* TiCuZnIn (space group Pmmm): HSE06 (remark: doubtful: it relaxed to a cell whose proportions differ from the given one's by over 8%) bulk modulus K 103 GPa
* GeSiS4 (space group I-4): LDA bulk modulus K 28 GPa